First-principles data

Task: estimate the HSE result for LaHfNi [P4/nmm, #129].
Answer: N(E) within ~0.2 eV of EF 0.665 states/eV per atom